Computed values

compound  system  functional  length of the new Si-Si bond in the product [Å]  equilibrium length of the product's newly created Si-H bond [angstrom]
(111)-oriented Si surface capped with H atoms  reaction SiHCl(g) + H* → SiH2Cl* (insertion in a surface bond) at a surface Si atom, slab area 1.15 nm² per cell  r2SCAN+rVV10  2.34  1.48